| crystal | space group | method | shear modulus G [GPa] | E [GPa] |
|---|---|---|---|---|
| BaAuC<sub>4</sub> | P6/mmm, No. 191 | r²SCAN+rVV10 | 55 | 140 |
| Ba<sub>3</sub>YIn<sub>2</sub>O<sub>4</sub> | P2<sub>1</sub>/m, No. 11 | PBEsol | 27 | 68 |
| Sc<sub>6</sub>Hf<sub>2</sub>N<sub>7</sub> | Fm-3m, No. 225 | r2SCAN | 157 | 377 |
| MgNiTi3O8 | R-3m | r²SCAN+U | 70 | 174 |
| LiTa2N3 | Pnma | r2SCAN | 172 | 415 |
| CrV<sub>5</sub>F<sub>24</sub> | P-1, No. 2 | r²SCAN+rVV10 | 25 | 59 |
| LaMgPd2Al | P4/nmm | r2SCAN | 19 | 54 |
| Ni2TaAl | Fm-3m | r2SCAN | 67 | 181 |
| MoNi<sub>12</sub>Zn<sub>3</sub> | P4/mmm, No. 123 | r2SCAN | 91 | 239 |
| BeGeAs2 | I-42d | r2SCAN | 58 | 140 |
| Ni<sub>6</sub>Cd<sub>2</sub>TlSn<sub>2</sub> | R-3m, No. 166 | r2SCAN | 49 | 128 |
| Sr<sub>4</sub>GeO<sub>3</sub> | Cmcm, No. 63 | r2SCAN | 33 | 85 |
| Pt<sub>3</sub>Ti<sub>2</sub>Ta<sub>2</sub>O<sub>12</sub> | Pn-3, No. 201 | r2SCAN | 86 | 230 |
| W<sub>7</sub>Tc<sub>5</sub>Zn<sub>2</sub>Si<sub>22</sub> | Cmmm, No. 65 | r2SCAN | 186 | 438 |
| YbHf<sub>6</sub>O<sub>10</sub>N<sub>2</sub> | P1, No. 1 | r2SCAN | 87 | 227 |
| CsSc3Zr4N8 | P3m1 | r²SCAN+rVV10 | 112 | 279 |
| Co<sub>2</sub>MoO<sub>4</sub>(TeO<sub>3</sub>) | R3, No. 146 | r²SCAN+U+rVV10 | 15 | 40 |
| pyrite-type PdSb<sub>2</sub> | - | r2SCAN | 37 | 98 |
| CuZnSc2GaO6 | R3m | r2SCAN | 55 | 150 |
| Sr<sub>5</sub>GdMg<sub>6</sub>O<sub>11</sub>N | P-1, No. 2 | r2SCAN | 68 | 170 |
| TaNbC | Pnma | PBEsol | 143 | 362 |
| Co<sub>2</sub>GaAl | Fm-3m, No. 225 | r2SCAN | 118 | 289 |
| RbKBeSiSe4 | F222 | r²SCAN+rVV10 | 10 | 26 |
| CeAl<sub>4</sub> | I4/mmm, No. 139 | PBEsol | 33 | 86 |
| LiBa<sub>2</sub>AgTe<sub>2</sub>F<sub>2</sub> | Pccm, No. 49 | r2SCAN | 21 | 55 |
| Nb<sub>3</sub>MoPdHg<sub>3</sub>C<sub>2</sub> | P-3m1, No. 164 | r2SCAN | 62 | 164 |
| Sr4PdSe3 | R-3m | r2SCAN | 26 | 66 |
| NiRh<sub>2</sub>Bi<sub>6</sub> | Cm, No. 8 | r2SCAN | 19 | 49 |
| MgNi<sub>4</sub>In | F-43m, No. 216 | r2SCAN | 57 | 152 |
| Na<sub>14</sub>Cd<sub>3</sub>Sb<sub>4</sub>O<sub>20</sub> | P1, No. 1 | r2SCAN | 43 | 110 |
| Pr<sub>2</sub>IrAg | P4/mmm, No. 123 | r2SCAN | 20 | 55 |
| CaN<sub>4</sub> | Cmmm, No. 65 | r2SCAN | 14 | 38 |